Simulation summary

At the r2SCAN+D3(BJ) level, gamma-GaSe (R3m) (-1% uniaxial strain along [1-100]) shows an energy relative to the unstrained cell of 0.736 meV/atom and a uniaxial stress, positive in tension of -0.963 GPa.